First-principles data

iron diboride (#166)
functional: PET-OMat-S (machine-learned potential)
formation energy: -0.2 eV per atom